| Formula | Symmetry | Case | Theory | Result |
|---|---|---|---|---|
| CuAu-I ordered In0.5Ga0.5As | #115 | substitutional silicon impurity at the indium site (SiIn), ordered In and Ga in alternate (001) planes (the actual alloy is mostly disordered), charge +1, point group D2d | RPBE at r2SCAN's lattice | Si–As separation averaged over 4 neighbours of the defect's silicon atom (64-site supercell, single-k-point sampling) 2.415 Å |
| zinc-blende GaAs | #216 | magnesium–silicon complex (MgGa–SiGa), charge state 0, Cs symmetry | DFT (r2SCAN) | Si–As separation averaged over 4 neighbours of the defect's silicon atom (64-site supercell, single-k-point sampling) 2.388 Å; Mg–As separation averaged over 4 neighbours of the defect's magnesium atom (64-site supercell, single-k-point sampling) 2.536 Å; net μ_spin 0 μB |